At the DFT-LDA level, a (100)-oriented slab of CaZn$_{2}$GaAl (approximately 10 Å in thickness, {100}-oriented in the parent tetragonal frame, tin in place of the outermost aluminum) shows a density of states N(E) averaged over approximately E$_{F}$ ± 0.2 eV of 0.407 states/eV per atom.
At the N12 level, Ba$_{3}$Mg$_{2}$ [P4/mmm, tetragonal] shows a density of states N(E) averaged over approximately E$_{F}$ ± 0.2 eV of 1.064 states/eV per atom.